Computed values

Calculations on a defect pair of Sr replacing La and Sr replacing La (Sr<sub>La</sub>–Sr<sub>La</sub>) in rhombohedral perovskite LaAlO<sub>3</sub> with hybrid DFT (HSE06) yield a transition level above valence band (0/-2) of 0.43 eV and a transition level below conduction band (0/-2) of 5.04 eV.
With hybrid DFT (HSE06), we obtain for Ni replacing Cu (Ni<sub>Cu</sub>) in AgCu<sub>2</sub>PSe<sub>4</sub> (space group I-42m) a transition level above valence band (+1/0) of 0.26 eV and a transition level below conduction band (+1/0) of 0.99 eV.